Simulation summary

Within SevenNet-l3i5+D3(BJ) (machine-learned potential), alpha-Bi₂SeO₅ (Aem2) is found to have a heat of formation of -1.2 eV/atom. In the lab, Bi2SeO5 (Aem2) shows a formation enthalpy of -1.146 eV/atom (polycrystal, 298.15 K, decomposition equilibrium).